Calculated properties

Task: estimate the HSE06 result for HfCuTlSe₃ (space group Cmcm).
Answer: V/N 24.2 Å3/atom